Compound, Symmetry, Case, Functional, Mean distance to the nearest neighbour [Å], Distance between the film's outermost nuclei [Å], Shortest distance between two atoms [Å]
hafnium tin oxide (HfSnO4), Cmmm, "(100)-oriented surface, 10.1 Å slab", r²SCAN, 2.016, 9.314, 1.957